DFT results

formula; symmetry; system; functional; remark; result
TaGdO₄; C2/c; -; HSE06, on the structure from r2SCAN; -; high-frequency dielectric constant 4.16
Sr2La6O9; R-3m; -; DFT (r2SCAN); -; "ρ_calc 5.95 g/cc; energy relative to the most stable decomposition products 95 meV atom⁻¹; cohesive energy per atom 6.26 eV atom⁻¹; density of states at the Fermi energy 0.21 per eV per atom"
LaLiO₂; P2₁/c; -; hybrid DFT (HSE06); -; "calculated smallest direct gap 5.47 eV; calculated band gap in the presence of spin-orbit coupling 5.18 eV"
Ba9As2Se6; Cmcm; -; r2SCANh; -; mean atomic volume 38.2 Å³/atom
SnPbCl₂F₄; Cm; -; r2SCAN+rVV10; -; "ρ_calc 5.16 g/cc; energy relative to the most stable decomposition products 13 meV atom⁻¹; cohesive energy per atom 3.84 eV atom⁻¹"
Al₄AgBaSi₂; R3̄m; -; DFT (PBEsol); -; mean atomic volume 21.6 Å³/atom
LiAs₄S₆I; P3̄1m; -; HSE06+D3; -; ΔE_f -0.28 eV atom⁻¹
Al₄Ga₅SbAs₈; Imm2; -; hybrid DFT (HSE06); -; net spin moment 0.00 Bohr magnetons per atom
CrCoPt6; Fm-3m; -; DFT (r2SCAN); -; ΔE_f -0.23 eV atom⁻¹
(120) AlGaN₂ surface; Pmc2₁; -; r2SCAN+rVV10; -; specific surface energy 2.39 J m⁻²
CaFe2O4-type La₂BaO₄; -; -; DFT (r2SCAN); -; compression modulus 88 GPa
Al₅Ni₄S; I4/mmm; -; DFT (r2SCAN); -; "ρ_calc 4.86 g/cc; energy relative to the most stable decomposition products 124 meV atom⁻¹; cohesive energy per atom 4.59 eV atom⁻¹; density of states at the Fermi energy 0.31 per eV per atom"
NiAs-type NiBi; P63/mmc; (20-21) surface, no spin; DFT (r2SCAN); -; specific surface energy 0.64 J m⁻²
(100) In₂CaO₄ surface; Fd3̄m; -; DFT (r2SCAN); may be polar; specific surface energy 1.61 J m⁻²
(211) MoWZr surface; Imma; -; DFT (PBEsol); -; work function φ 4.00 eV
BeLiSb; P6₃mc; -; DFT (r2SCAN); -; "ρ_calc 4.50 g/cc; energy relative to the most stable decomposition products 7 meV atom⁻¹; cohesive energy per atom 2.98 eV atom⁻¹"
GeSb₄Se₇; P3̄m1; -; vdW-DF-cx; -; "ρ_calc 5.99 g/cc; energy relative to the most stable decomposition products -3 meV atom⁻¹; density of states at the Fermi energy 0.00 per eV per atom"
Zn₃Si₂P₂Se₄; I4̄2d; -; the study of doping limits (r2SCAN, against HSE06's band edges); -; "E_F − E_V at the p-type doping limit 0.52 eV; E_CBM − E_pin for n-type doping 0.77 eV; lower of the two doping limits, each measured into the gap from its band edge 0.52 eV"
rock-salt-derived NbMg₂N₃; C2/m; -; hybrid DFT (HSE06); -; calculated electronic band gap 1.78 eV
Be11GeSe12; P-31m; (10-10) surface; DFT (r2SCAN); perhaps lowered by a distortion; specific surface energy 0.05 J m⁻²
B2SeS; P2/m; -; the study of doping limits (r2SCAN+rVV10, against HSE06's band edges); -; "E_CBM − E_pin for n-type doping 0.39 eV; E_F − E_V at the p-type doping limit -0.94 eV"
antiperovskite La3InO; Pm-3m; (100) surface; RPBE; on the La2O side of (100), next to La; RPBE dissociative adsorption energy of N₂ (adjacent fragments) -2.62 eV
Sn₃PbO₈; P2/m; -; r2SCAN+rVV10; -; "elastic shear modulus 83 GPa; Young's modulus E 219 GPa"
CuBa₄AsS₃; P6₃/mmc; -; DFT (r2SCAN); -; net spin moment 0.00 Bohr magnetons per atom
Nb5Si3P; P63/mcm; -; DFT (r2SCAN); -; net spin moment 0.00 Bohr magnetons per atom
Ti9O2N4; P-3c1; (01-14) surface; DFT (r2SCAN); -; specific surface energy 2.31 J m⁻²
Cu₂SiO₃; Cmc2₁; -; B3LYP; -; "calculated smallest direct gap 3.23 eV; ρ_calc 4.19 g/cc; energy relative to the most stable decomposition products 124 meV atom⁻¹"
Hf₆YbO₁₀N₂; P1; -; DFT (r2SCAN); -; "elastic shear modulus 87 GPa; Young's modulus E 227 GPa"
cubic double perovskite TaAlSr₂O₆; -; -; G0W0 with spin-orbit coupling; -; calculated electronic band gap 5.86 eV
Pt₃Ta; Pmmn; -; DFT (r2SCAN); -; "ρ_calc 20.40 g/cc; energy relative to the most stable decomposition products -73 meV atom⁻¹; cohesive energy per atom 7.01 eV atom⁻¹; density of states at the Fermi energy 0.50 per eV per atom"
Pd₄SrO₅; I4/m; -; DFT (PBEsol); -; mean atomic volume 12.1 Å³/atom
InPt₂Co₁₅Ag₁₅SbO₃₈; P3; -; r2SCAN+U+rVV10; -; energy barrier for interlayer sliding 3.02 meV/Å²